DFT results

r²SCAN run on Y5CS5 in C2/m, (100) surface plane, 11.5 Å slab finished: average distance from each atom to its closest neighbor = 2.598 Å, vertical distance between the film's topmost and bottommost nuclei = 9.981 Å, smallest interatomic separation = 2.380 Å
GGA-PBEsol run on EuRh2Ge2 in I4/mmm, (100) surface plane, 4.1 Å slab finished: average distance from each atom to its closest neighbor = 2.512 Å, vertical distance between the film's topmost and bottommost nuclei = 2.480 Å, smallest interatomic separation = 2.389 Å
r²SCAN run on Ga2AlP3 in C2, (100) surface, 11.6 Å film finished: average distance from each atom to its closest neighbor = 2.339 Å, vertical distance between the film's topmost and bottommost nuclei = 10.04 Å, smallest interatomic separation = 2.313 Å
GGA-PBEsol run on Ca3PtAl3Sn2, (10-10) film, ca. 12 Å thick, in the ordered crystal's own setting, outermost Ca sites occupied by Mg finished: average distance from each atom to its closest neighbor = 2.781 Å, distance between the outermost atomic planes = 10.88 Å, nearest-neighbour distance from a substitution site to the rest of the slab = 2.613 Å
r²SCAN run on RhZnSb in F-43m, (110) surface plane, 12.8 Å slab finished: average distance from each atom to its closest neighbor = 2.571 Å, vertical distance between the film's topmost and bottommost nuclei = 10.91 Å, smallest interatomic separation = 2.498 Å
r²SCAN run on Sr2Ag2Ge in C2/c, (010) surface plane, 8.9 Å slab finished: average distance from each atom to its closest neighbor = 2.895 Å, vertical distance between the film's topmost and bottommost nuclei = 7.878 Å, smallest interatomic separation = 2.619 Å
HSE run on AcAt3 in P63/m, (0001) surface plane, 4.9 Å slab finished: average distance from each atom to its closest neighbor = 3.416 Å, vertical distance between the film's topmost and bottommost nuclei = 3.903 Å, smallest interatomic separation = 3.416 Å
r²SCAN run on BaSrPdAg in F-43m, (110) surface, 16.2 Å film finished: average distance from each atom to its closest neighbor = 3.157 Å, vertical distance between the film's topmost and bottommost nuclei = 14.46 Å, smallest interatomic separation = 3.009 Å
r²SCAN run on NbAu2Zn3 in P4/mmm, (101) surface plane, 8.3 Å slab finished: average distance from each atom to its closest neighbor = 2.634 Å, vertical distance between the film's topmost and bottommost nuclei = 7.628 Å, smallest interatomic separation = 2.595 Å
r²SCAN run on Ni6ZnGa8 in R-3, (10-11) surface plane, 11.1 Å slab finished: average distance from each atom to its closest neighbor = 2.376 Å, vertical distance between the film's topmost and bottommost nuclei = 10.02 Å, smallest interatomic separation = 2.309 Å
GGA-PBEsol run on ordered InAs0.5Sb0.5 in P4/nmm, (100) surface plane, 11.3 Å slab finished: average distance from each atom to its closest neighbor = 2.795 Å, vertical distance between the film's topmost and bottommost nuclei = 9.118 Å, smallest interatomic separation = 2.658 Å
GGA-PBEsol run on IrCo4Pt in P-3m1, (10-10) surface plane, 9.0 Å slab finished: average distance from each atom to its closest neighbor = 2.412 Å, vertical distance between the film's topmost and bottommost nuclei = 7.675 Å, smallest interatomic separation = 2.313 Å
HSE run on Na2ThF6 in P-31m, (11-20) surface plane, 5.6 Å slab finished: average distance from each atom to its closest neighbor = 2.207 Å, vertical distance between the film's topmost and bottommost nuclei = 3.983 Å, smallest interatomic separation = 2.169 Å
GGA-PBEsol run on Fe5Pt4Pd in P2/m, (110) surface, 4.6 Å film finished: average distance from each atom to its closest neighbor = 2.493 Å, vertical distance between the film's topmost and bottommost nuclei = 3.171 Å, smallest interatomic separation = 2.446 Å
r²SCAN run on Ti3Ir2In3 in P-62m, (10-10) surface plane, 19.0 Å slab finished: average distance from each atom to its closest neighbor = 2.690 Å, vertical distance between the film's topmost and bottommost nuclei = 17.96 Å, smallest interatomic separation = 2.473 Å
r²SCAN run on RuPtNi2 in P4/mmm, (110) surface, 9.3 Å film finished: average distance from each atom to its closest neighbor = 2.500 Å, vertical distance between the film's topmost and bottommost nuclei = 7.567 Å, smallest interatomic separation = 2.448 Å
r²SCAN run on RuRh2Pd in R-3m, (11-20) surface, 6.7 Å film finished: average distance from each atom to its closest neighbor = 2.571 Å, vertical distance between the film's topmost and bottommost nuclei = 5.433 Å, smallest interatomic separation = 2.495 Å
r²SCAN run on KHgSe in C2/m, (001) surface plane, 21.7 Å slab finished: average distance from each atom to its closest neighbor = 2.942 Å, vertical distance between the film's topmost and bottommost nuclei = 19.02 Å, smallest interatomic separation = 2.739 Å
GGA-PBEsol run on Mg2Ir3Sb, (10-10) film, about 8 Å thick (on the ordered crystal's own axes), with In for the outermost Mg finished: average distance from each atom to its closest neighbor = 2.603 Å, distance between the outermost atomic planes = 6.876 Å, nearest-neighbour distance from a substitution site to the rest of the slab = 2.690 Å
GGA-PBEsol run on Ca2AlSi, (010) film, about 11 Å thick (on the ordered crystal's own axes), with Li for the outermost Ca finished: average distance from each atom to its closest neighbor = 2.732 Å, distance between the outermost atomic planes = 8.816 Å, nearest-neighbour distance from a substitution site to the rest of the slab = 2.730 Å
r²SCAN run on Mo2Al in P-3m1, (10-11) surface plane, 6.6 Å slab finished: average distance from each atom to its closest neighbor = 2.551 Å, vertical distance between the film's topmost and bottommost nuclei = 5.450 Å, smallest interatomic separation = 2.409 Å
r²SCAN run on AgSn4 in P4/nbm, (101) surface, 8.8 Å film finished: average distance from each atom to its closest neighbor = 2.816 Å, vertical distance between the film's topmost and bottommost nuclei = 6.922 Å, smallest interatomic separation = 2.763 Å
HSE run on Cd4ZnSe5 in R3m, (11-20) surface, 6.3 Å film finished: average distance from each atom to its closest neighbor = 2.551 Å, vertical distance between the film's topmost and bottommost nuclei = 4.669 Å, smallest interatomic separation = 2.396 Å
HSE run on MgHg2Zn2Te5 in R3m, (11-20) surface, 8.9 Å film finished: average distance from each atom to its closest neighbor = 2.684 Å, vertical distance between the film's topmost and bottommost nuclei = 7.575 Å, smallest interatomic separation = 2.599 Å